Simulation summary

| Formula | Symmetry | Case | Functional | max. atomic spin moment m_s [Bohr magnetons] |
|---|---|---|---|---|
| SbFeO2F2 | C2/c | at 8 GPa | r2SCAN meta-GGA | 4.146 |
| Na2NiTiO4 | P2/m | +1.5% biaxial strain in the (100) plane | PBEsol+U | 1.743 |
| TiTaO4 | P-421m | -0.75% biaxial strain in the (001) plane | HSE06 hybrid DFT | 0.860 |
| Fe6GeO8 | Cc | - | r2SCAN meta-GGA | 3.610 |